With MACE-MPA-0 (machine-learned potential), we obtain for triclinic TiAgF₆ (#2) (remark: without LO-TO splitting) a highest zone-center phonon frequency of 600 cm-1.

Calculations on rhombohedral Cd₂Zn₅Te₇ (#160) with Stillinger-Weber (force field) (remark: without LO-TO splitting) yield a highest zone-center phonon frequency of 273 cm-1.

Calculations on CSe2 (Cmce) (at 3 GPa) with r2SCAN+D3(BJ) (remark: without LO-TO splitting) yield a highest zone-center phonon frequency of 1312 cm-1.

With DFT-r2SCAN, we obtain for cubic MnFe₇ (#225) (remark: without LO-TO splitting) a highest zone-center phonon frequency of 328 cm-1.

Calculations on rhombohedral In₃Ga₅P₂As₆ (#160) with DFT-r2SCAN (remark: without LO-TO splitting) yield a highest zone-center phonon frequency of 363 cm-1.

With DFT-r2SCAN, we obtain for B19 VPt (#51) (remark: without LO-TO splitting) a highest zone-center phonon frequency of 257 cm-1.

With DFT-PBEsol, we obtain for tetragonal TaCoGe (#129) (under uniaxial strain of +0.75% in the [001] direction) (remark: without LO-TO splitting) a highest zone-center phonon frequency of 324 cm-1.

Calculations on orthorhombic ZnPd₂Al₄ (#65) with DFT-PBEsol (remark: without LO-TO splitting) yield a highest zone-center phonon frequency of 333 cm-1.

With DFT-HSE06, we obtain for monoclinic Ba₂CuAgCd₂S₅ (#8) (+0.75% biaxial strain parallel to (001)) (remark: without LO-TO splitting) a highest zone-center phonon frequency of 302 cm-1.

With PET-OMAD-S (machine-learned potential), we obtain for pyrite-type SiAs2 (Pa-3) (remark: without LO-TO splitting) a highest zone-center phonon frequency of 336 cm-1.

Calculations on In5GaAsPSb4 (Cm) (+1% uniaxial strain along [100], other dimensions held) with PET-MAD-S 1.6 (machine-learned potential) (remark: without LO-TO splitting) yield a highest zone-center phonon frequency of 287 cm-1.

Calculations on orthorhombic BaAg₂SnO₄ (#23) with HISS (remark: without LO-TO splitting) yield a highest zone-center phonon frequency of 678 cm-1.

Calculations on monoclinic Pb₅Se₄Te (#12) (under uniaxial strain of +0.75% in the [001] direction) with SevenNet-0 (machine-learned potential) (remark: without LO-TO splitting) yield a highest zone-center phonon frequency of 122 cm-1.

With PET-OMAD-S+D3(BJ) (machine-learned potential), we obtain for monoclinic Hf₂TiS₅Se (#8) (under uniaxial strain of +3% in the [100] direction) (remark: without LO-TO splitting) a highest zone-center phonon frequency of 339 cm-1.

Calculations on 2H-TaSe₂ (#194) (under uniaxial strain of +1.6% in the [1-100] direction) with rev-vdW-DF2 (remark: without LO-TO splitting) yield a highest zone-center phonon frequency of 255 cm-1.

With PET-OMat-S (machine-learned potential), we obtain for Ga2AlAsSb2 (P3m1) (+2.25% uniaxial strain along [0001], other dimensions held) (remark: without LO-TO splitting) a highest zone-center phonon frequency of 305 cm-1.

With PET-OMat-S (machine-learned potential), we obtain for tetragonal Y₃Ni₂Au (#123) (using the Y₃Ni₂Cu cell parameters) (remark: without LO-TO splitting) a highest zone-center phonon frequency of 185 cm-1.

With DFT-PBEsol, we obtain for CdAs2 (I4122) (-1.5% uniaxial strain along [110]) (remark: without LO-TO splitting) a highest zone-center phonon frequency of 253 cm-1.

With DFT-r2SCAN, we obtain for YAgO2 (P63/mmc) (at 16 GPa) (remark: without LO-TO splitting) a highest zone-center phonon frequency of 744 cm-1.

Calculations on LaYSbTe (R3m) with DFT-HSE06 (remark: without LO-TO splitting) yield a highest zone-center phonon frequency of 168 cm-1.

With DFT-PBEsol, we obtain for rhombohedral In₂Ga₂AsP₃ (#160) (at 1 GPa) (remark: without LO-TO splitting) a highest zone-center phonon frequency of 465 cm-1.

With PET-MAD-S 1.6 (machine-learned potential), we obtain for monoclinic In₂Mg (#12) (remark: without LO-TO splitting) a highest zone-center phonon frequency of 197 cm-1.

With PET-MAD-S 1.6 (machine-learned potential), we obtain for KLiBe2Bi2 (P-3m1) (remark: without LO-TO splitting) a highest zone-center phonon frequency of 409 cm-1.

With DFT-PBEsol, we obtain for trigonal Hg₂MgSSe₂ (#156) (remark: without LO-TO splitting) a highest zone-center phonon frequency of 347 cm-1.